Calculated properties

Crystal	Space group	Case	Method	Remark	Result
hexagonal GaN	-	tungsten interstitial defect ($\mathrm{W_{i}}$), in the growth that favours it most, with chemical potentials relative to the elements of 0 eV for W	r2SCAN with HSE06 band edges	a lower state may be missing; not checked against measurements	defect formation energy at the valence band maximum (q = +2) 5.15 eV; defect formation energy at the valence band maximum (q = +1) 7.91 eV; defect formation energy at the valence band maximum (q = 0) 10.48 eV; energy of defect formation with the Fermi level at the gap centre 8.37 eV
Pca2_1-phase HfO$_{2}$(110)	-	polar axis c, bare, lowest termination found	r2SCAN+rVV10	not checked against measurements	surface energy 2.08 J/m²
Hf$_{0.5}$Zr$_{0.5}$O$_{2}$:Cr (12.5 cat%) in the monoclinic P21/c phase with compensating V_O on 3.12% of sites	-	stress-free, one quasi-random Hf14Zr14Cr4O62 cell	r2SCAN+rVV10	not checked against measurements	min(a$_{pc}$, b$_{pc}$, c$_{pc}$) 5.066 Å; intermediate pseudo-cubic cell parameter 5.184 Å; longest cell edge in the pseudocubic setting 5.217 Å
fully oxygen-covered TiN(111), with the O adatoms extending the N sublattice and a third of them carrying H	-	C atom (in C5H14AlO; bonded to 3 H and C; one of 2 alike) of reacted AlMe2(OiPr) (turned into C5H14AlO (with H from the slab, on O)), coverage 1.08 per nm²	r2SCAN ΔSCF on r2SCAN+rVV10 geometries	not checked against measurements; an idealized termination; other products may be lower; the hole is probably overscreened in this small cell	core-level C 1s binding-energy shift (relative to C bonded to 3 H and C in gaseous AlMe2(OiPr), after adding the adsorbate-free surface's work function) -0.91 eV; final-state (screening) part of the C 1s shift (relative to C bonded to 3 H and C in gaseous AlMe2(OiPr), after adding the adsorbate-free surface's work function) -1.06 eV
reaction SiHF$_{2}$(SiH$_{3}$) + H$_{2}$O$_{2}$ → SiHF$_{2}$(OSiH$_{3}$) + H$_{2}$O in aqueous solution	-	undissociated molecules at 1 mol/L in pure water, no explicit solvent	r2SCAN-D4/SMD//B3LYP-D4	checked against only a few measurements	ΔG of reaction (25 °C) -542.3 kJ/mol
amorphous phase of InGaZnO$_{4}$ (270 K/ps quench)	-	Zn atom (bonded to 5 O; to 4 O without the defect; 3.50 Å from the defect) at an O vacancy holding two H (charge 0; as two H on metals; the missing O was bonded to 1 In, 1 Ga and 2 Zn; nearest metals Ga at 1.9 Å, Zn at 2.1 Å, Zn at 3.1 Å, In at 3.3 Å and In at 3.4 Å)	HSE06 on r2SCAN geometries	such values missed their lab check; a learned potential made the glass; includes a lasting rearrangement of the glass	⁶⁷Zn NMR quadrupolar coupling parameter C_Q -27.9 MHz
clean NiAl(110)	-	surface Al atom (bonded to 6 Ni and 2 Al, and to N of the adsorbate; 0.2 Å above the adsorbate-free surface's top heavy atom) beside intact adsorbed tBuNH2, coverage 1.08 per nm²	PBEsol ΔSCF on r2SCAN+rVV10 geometries	its lab check passed, but had no case like this; its calibration, in a metal, may not carry over	Al 2p3/2 core-level binding energy relative to E$_{F}$ (calibrated against one experimental peak) 72.82 eV
an adlayer of Cp on Ru(10-11)	-	1.59 nm² cell	r2SCAN+rVV10//rev-vdW-DF2	not checked against measurements	E$_{f}$ per adsorbate at 0.6 nm⁻² (average, referenced to CH$_{4}$(g) and H$_{2}$(g)) 3.66 eV; E$_{f}$ per adsorbate at 1.3 nm⁻² (average, referenced to CH$_{4}$(g) and H$_{2}$(g)) 3.75 eV; E$_{f}$ per adsorbate at 1.9 nm⁻² (average, referenced to CH$_{4}$(g) and H$_{2}$(g)) 3.88 eV; E$_{f}$ per adsorbate at 2.5 nm⁻² (average, referenced to CH$_{4}$(g) and H$_{2}$(g)) 3.96 eV; E$_{f}$ per adsorbate at 3.2 nm⁻² (average, referenced to CH$_{4}$(g) and H$_{2}$(g)) 4.20 eV; E$_{f}$ per adsorbate at 3.8 nm⁻² (average, referenced to CH$_{4}$(g) and H$_{2}$(g)) 4.43 eV
an O vacancy with added H and F near the interface of amorphous Al2O3 on amorphous InGaZnO4	-	0.4 Å into the amorphous Al2O3 from interface 2	r²SCAN	one site in one model; one charge is only metastable; includes a wider rearrangement of the stack; the same calculation in HSE06 missed its lab check	E$_{t}$ − E$_{v}$ (+2/+1), a-InGaZnO$_{4}$ 2.42 eV; E$_{t}$ − E$_{v}$ (+2/0), a-InGaZnO$_{4}$ 1.99 eV; E$_{t}$ − E$_{v}$ (+1/0), a-InGaZnO$_{4}$ 1.57 eV
beta-Ga$_{2}$O$_{3}$	C2/m	carbon substituting for oxygen (CO), charge +3, spin 1/2, on the O site with 3 Ga at a mean 1.91 Å, about C1 symmetry, nucleus: Ga with 3 O at 1.81 to 1.86 Å and 1 C at 2.01 Å, 2.01 Å from the atom with the most spin	HSE	this charge is never the stable one	⁶⁹Ga quadrupole coupling constant -36.1 MHz; nuclear quadrupole coupling asymmetry η 0.80; Voronoi atomic spin population ρ 0.017 electrons; l = 0 projected spin population in the atom's PAW sphere 0.003 electrons; local p-channel spin population (PAW-sphere projection) 0.007 electrons; d contribution to the site's PAW-sphere spin magnetisation 0.013 electrons
homogeneous gas-phase silylation step TaF$_{5}$ + SiHCl$_{3}$ → Ta(SiCl$_{3}$)F$_{4}$ + HF	-	-	transition-state theory with Eckart tunneling on PW6B95-D3(BJ)//ωB97X-D3(BJ)	not checked against measurements	log₁₀ of the rate coefficient in cm³ molecule⁻¹ s⁻¹ at 100 °C in the high-pressure limit -38.4; log₁₀ of the rate coefficient in cm³ molecule⁻¹ s⁻¹ at 200 °C in the high-pressure limit -33.4; log₁₀ of the rate coefficient in cm³ molecule⁻¹ s⁻¹ at 300 °C in the high-pressure limit -30.2; log₁₀ of the rate coefficient in cm³ molecule⁻¹ s⁻¹ at 400 °C in the high-pressure limit -27.8
bare cubic TaN(100), distorted	-	surface Ta atom (bonded to H and 5 N; 0.5 Å below the adsorbate-free surface's top heavy atom) beside reacted HBr (split into Br (on Ta) and H (on Ta)), coverage 0.65 per nm²	RPBE ΔSCF on r2SCAN+rVV10 geometries	its lab check passed, but had no case like this; the thin slab distorts; the surface is metastable, as it has a lower form; the slab is probably too thin, so it may be 0.4 eV off; its calibration, in a metal, may not carry over; other products may be lower	Ta 4f7/2 core-level binding energy relative to E$_{F}$ (calibrated against one experimental peak) 23.64 eV
Rh	Fm$\bar{3}$m	argon interstitial defect ($\mathrm{Ar_{i}}$), most stable site, Ar next to 4 Rh	r²SCAN	-	Bader charge on Ar -0.11 e; QTAIM atomic basin volume of Ar 11.0 Å³
the gas-phase dissociation CF3CHF → CF3 + CHF	-	parent molecule: 1,2,2,2-tetrafluoroethyl radical	PBE0-D3(BJ)//ωB97X-D3(BJ)	not checked against measurements	D_0 4.07 eV
methyl-terminated amorphous SiO$_{2}$ with residual OH (2.8 Si-CH$_{3}$ and 1.4 OH per nm²), a model of SiOCH	-	reaction Ru(dmbd)(CO)3 → Ru(dmbd)(CO)2* + CO (Ru(dmbd)(CO)3 = tricarbonyl(2,3-dimethylbutadiene)ruthenium) at a full inhibitor layer of (dimethylamino)trimethylsilane (bound by SiMe3(NMe2) + H* → SiC3H9* + C2H7N; 0.7 per nm²), 1.45 nm² cell, gas at 10 Pa	transition-state theory on ωB97M-V//r2SCAN+rVV10	not checked against measurements; from a constrained structure, not a true saddle; one patch of a glass that a learned potential made; the slab may have a lower form; with estimated vibrations	Arrhenius parameter E$_{a}$ for the rate constant from the adsorbed state at 250 °C 1.64 eV; decadic logarithm of the rate coefficient in s⁻¹ for reaction out of the adsorbed state at 250 °C -2.8; log10 of the fraction of impinging molecules that react at 250 °C -15.9
regular Si-O bond near the interface of SiO2 on Si(001)	-	0.7 Å into the amorphous SiO2 from interface 1, total charge 0, reaction: among the atoms of Si-O + H2, a step that breaks H-H and forms Si-H and O-H	r²SCAN	one path at one site in one model; a more direct path may be much lower; not checked against measurements	apparent activation energy relative to the separated neutral site and gas-phase H$_{2}$ 2.56 eV